Ag2TeS in Cmc21 by r²SCAN -> average volume per atom 24.9 Å^3/atom
ScAlCl6 in R3 by rev-vdW-DF2 -> average volume per atom 23.7 Å^3/atom
Nb₂MoWSe₈ in #6 by rev-vdW-DF2 -> average volume per atom 21.0 Å^3/atom
Ta₃Nb₄ in #139 by SevenNet-l3i5 (machine-learned potential) -> average volume per atom 18.3 Å^3/atom